Calculations on a surface Si atom (bonded to 3 Si, and to O of the adsorbate; 0.3 Å below the adsorbate-free surface's top heavy atom; one of 2 alike) beside reacted RuO4 (inserted into a surface Si-Si bond) on bare Si(100) p(2×2) surface with tilted dimers (adsorbed at an areal density of 0.85/nm²) with r2SCAN on r2SCAN+rVV10 geometries (remark: other products may be lower) yield a Bader atomic charge q(Si) in the electronic ground state of 0.99 e, an atoms-in-molecules (AIM) charge on Si with the core vacancy present and its charge counted of -0.13 e and a full span of initial-state Si 2p3/2 XPS shifts within the set of like atoms (highest − lowest) of 0.06 eV.
With r2SCAN, we obtain for a complex of chlorine incorporated on the carbon sublattice and aluminum incorporated on the silicon sublattice in 4H-SiC (4H polytype, charge 0, on the Si site with 4 C at 1.89 to 1.90 Å and the C site with 4 Si at 1.88 to 1.90 Å, atom: Si with 3 C at 1.85 Å and 3 Si at 2.48 to 2.50 Å, 2.6 Å from the defect) a ground-state q_Bader(Si) of 1.95 e and a change in Si Bader charge relative to the perfect crystal of -0.79 e.